orthorhombic ThTlCuSe3 in Cmcm by BEEF-vdW (remark: doubtful: it includes the strain energy of another functional's geometry) => formation energy per atom -1.10 eV/atom
hexagonal WRh3 in P63/mmc by MS1 (remark: doubtful: it includes the strain energy of another functional's geometry) => formation energy per atom -0.30 eV/atom